DFT results

fragmentation of a free OsBr molecule into the Os⁻ anion and atomic bromine upon electron capture was studied in r2SCAN-D4//ωB97X-D3(BJ) (remark: not checked against measurements; includes a large, rough spin-orbit shift), where its thermodynamic threshold energy at 0 K equals 2.24 eV.
Within B2GP-PLYP-D3(BJ)//ωB97X-D3(BJ), the AsH₃⁺ + NiCl₂ + 2e⁻ fragmentation channel of gas-phase NiCl₂(AsH₃) under electron impact (remark: not checked against measurements) is found to have a thermodynamic threshold energy at 0 K of 10.35 eV.
the dissociative (e,2e) reaction of gas-phase GeHF₂Cl leading to neutral GeHF₂ and the Cl⁺ ion was studied in CCSD(T)//ωB97X-D3(BJ) (remark: not checked against measurements), where its thermodynamic threshold energy at 0 K equals 17.07 eV.
Within B2GP-PLYP-D3(BJ)//ωB97X-D3(BJ), the gas-phase dissociative ionization e⁻ + LaH3 → LaH2 + H⁺ + 2 e⁻ (remark: not checked against measurements) is found to have a thermodynamic threshold energy at 0 K of 16.37 eV.
the dissociative (e,2e) reaction of gas-phase NiI(NH₂) leading to neutral Ni(NH₂) and the I⁺ ion was studied in r2SCAN-D4//ωB97X-D3(BJ) (remark: not checked against measurements; includes a large, rough spin-orbit shift), where its thermodynamic threshold energy at 0 K equals 13.61 eV.
the gas-phase ion-pair formation e⁻ + TiCpH3 → TiH3⁺ (rearranged) + Cp⁻ + e⁻ was studied in ωB97M-V//ωB97X-D3(BJ) (remark: not checked against measurements; unsure, as CCSD(T) disagrees), where its thermodynamic threshold energy at 0 K equals 9.09 eV.
the gas-phase DEA pathway from Sn(SH)₄ to the fragment anion SH⁻ and its neutral counterpart Sn(SH)₃ was studied in r2SCAN-D4//ωB97X-D3(BJ) (remark: not checked against measurements), where its thermodynamic threshold energy at 0 K equals 0.52 eV.
Within CCSD(T)//ωB97X-D3(BJ), dissociative ionization of gaseous Cu(N₂) by electron impact yielding Cu⁺ + N₂ + 2 e⁻ (remark: not checked against measurements) is found to have a thermodynamic threshold energy at 0 K of 7.75 eV.
the gas-phase dissociative electron attachment e⁻ + BH(NH3) → BH⁻ + NH3 was studied in ωB97M-V//ωB97X-D3(BJ) (remark: not checked against measurements; a ground state's spin is unsure), where its thermodynamic threshold energy at 0 K equals 0.54 eV.
Within CCSD(T)//ωB97X-D3(BJ), the gas-phase dissociative electron attachment e⁻ + TiCpCl → TiCl + Cp⁻ (remark: not checked against measurements) is found to have a thermodynamic threshold energy at 0 K of 3.07 eV.
dissociative electron attachment to gas-phase V(O)H₃ yielding V(O)H₂⁻ + H was studied in CCSD(T)//ωB97X-D3(BJ) (remark: not checked against measurements; some of this molecule's thresholds have a large triples correction), where its thermodynamic threshold energy at 0 K equals 0.39 eV.
Within ωB97M-V//ωB97X-D3(BJ), the gas-phase dissociative ionization e⁻ + InH(NEtMe) → InH + NEtMe⁺ (rearranged) + 2 e⁻ (remark: not checked against measurements) is found to have a thermodynamic threshold energy at 0 K of 6.24 eV.
Within PBE0-D3(BJ)//ωB97X-D3(BJ), the gas-phase dissociative ionization e⁻ + NbOCl3 → NbOCl2 + Cl⁺ + 2 e⁻ (remark: not checked against measurements) is found to have a thermodynamic threshold energy at 0 K of 17.44 eV.
Within r2SCAN-D4//ωB97X-D3(BJ), the gas-phase dissociative ionization e⁻ + BMe2(NMe3) → BMe2 + NMe3⁺ + 2 e⁻ (remark: not checked against measurements) is found to have a thermodynamic threshold energy at 0 K of 8.49 eV.
the gas-phase dissociative ionization e⁻ + InMe2(Me-amd) → InMe2⁺ + Me-amd + 2 e⁻ (Me-amd: N,N'-dimethylacetamidinato) was studied in r2SCAN-D4//ωB97X-D3(BJ) (remark: not checked against measurements), where its thermodynamic threshold energy at 0 K equals 9.29 eV.
the gas-phase dissociative electron attachment e⁻ + iPr-fmd → CH3CHNCHNCH(CH3)2 + CH3⁻ (parent molecule: the neutral radical of the N,N'-diisopropylformamidinato ligand) was studied in B2GP-PLYP-D3(BJ)//ωB97X-D3(BJ) (remark: not checked against measurements), where its thermodynamic threshold energy at 0 K equals 0.97 eV.
the gas-phase ion-pair formation e⁻ + MoCp(allyl)(CO) → MoCp(CO)⁺ + allyl⁻ + e⁻ was studied in B2GP-PLYP-D3(BJ)//ωB97X-D3(BJ) (remark: not checked against measurements; a ground state's spin is unsure), where its thermodynamic threshold energy at 0 K equals 9.64 eV.
the gas-phase dissociative ionization e⁻ + AlH2(NHtBu) → AlH(NHtBu) + H⁺ + 2 e⁻ was studied in r2SCAN-D4//ωB97X-D3(BJ) (remark: not checked against measurements), where its thermodynamic threshold energy at 0 K equals 17.04 eV.
Within r2SCAN-D4//ωB97X-D3(BJ), the gas-phase dissociative electron attachment e⁻ + PH(iPr) → P(iPr) + H⁻ (remark: not checked against measurements) is found to have a thermodynamic threshold energy at 0 K of 2.51 eV.
the gas-phase dissociative electron attachment e⁻ + CH3CHF → CH3CH⁻ + F (parent molecule: 1-fluoroethyl radical) was studied in CCSD(T)//ωB97X-D3(BJ) (remark: not checked against measurements), where its thermodynamic threshold energy at 0 K equals 4.80 eV.
the gas-phase dissociative electron attachment e⁻ + Re(OH)4 → Re(OH)3 + OH⁻ was studied in PBE0-D3(BJ)//ωB97X-D3(BJ) (remark: not checked against measurements), where its thermodynamic threshold energy at 0 K equals 1.71 eV.
the polar dissociation of an isolated Ru(C₄H₆)(CO)₃ molecule to Ru(C₄H₆)(CO)₂⁻ and CO⁺ by electron impact (ligand: butadiene) was studied in r2SCAN-D4//ωB97X-D3(BJ) (remark: not checked against measurements), where its thermodynamic threshold energy at 0 K equals 14.28 eV.
Within PBE0-D3(BJ)//ωB97X-D3(BJ), the gas-phase dissociative electron attachment e⁻ + TiCl(OH)2 → TiCl(OH) + OH⁻ (remark: not checked against measurements) is found to have a thermodynamic threshold energy at 0 K of 3.34 eV.
Within r2SCAN-D4//ωB97X-D3(BJ), the gas-phase dissociative electron attachment e⁻ + AlH(NEtMe) → AlH⁻ + NEtMe (remark: not checked against measurements) is found to have a thermodynamic threshold energy at 0 K of 2.17 eV.
dissociative electron attachment to gas-phase TaCl₄Br yielding TaCl₄⁻ + Br was studied in PBE0-D3(BJ)//ωB97X-D3(BJ) (remark: not checked against measurements; a ground state's spin is unsure), where its thermodynamic threshold energy at 0 K equals 1.18 eV.
the gas-phase ion-pair formation e⁻ + SeHPh → SeH⁻ + Ph⁺ + e⁻ was studied in ωB97M-V//ωB97X-D3(BJ) (remark: not checked against measurements), where its thermodynamic threshold energy at 0 K equals 9.14 eV.
the NH₂⁺ + SiF(NH₂)₂ + 2e⁻ fragmentation channel of gas-phase SiF(NH₂)₃ under electron impact was studied in CCSD(T)//ωB97X-D3(BJ) (remark: not checked against measurements), where its thermodynamic threshold energy at 0 K equals 16.05 eV.
Within B2GP-PLYP-D3(BJ)//ωB97X-D3(BJ), the gas-phase dissociative electron attachment e⁻ + Hf(MeCp)2Me(OMe) → Hf(MeCp)Me(OMe)⁻ + MeCp (remark: not checked against measurements) is found to have a thermodynamic threshold energy at 0 K of 4.03 eV.
the gas-phase dissociative electron attachment e⁻ + WCl2Br → WCl2 + Br⁻ was studied in CCSD(T)//ωB97X-D3(BJ) (remark: not checked against measurements; a ground state's spin is unsure), where its thermodynamic threshold energy at 0 K equals 0.49 eV.
Within r2SCAN-D4//ωB97X-D3(BJ), the gas-phase dissociative ionization e⁻ + ZrMe2 → ZrMe⁺ + CH3 + 2 e⁻ (remark: not checked against measurements; a ground state's spin is unsure) is found to have a thermodynamic threshold energy at 0 K of 9.09 eV.
SiS(g) + e⁻ → Si(g) + S⁻(g) was studied in PBE0-D3(BJ)//ωB97X-D3(BJ) (remark: not checked against measurements), where its thermodynamic threshold energy at 0 K equals 4.09 eV.
Within r2SCAN-D4//ωB97X-D3(BJ), the gas-phase dissociative ionization e⁻ + MoOBr4 → MoOBr3 + Br⁺ + 2 e⁻ (remark: not checked against measurements) is found to have a thermodynamic threshold energy at 0 K of 13.46 eV.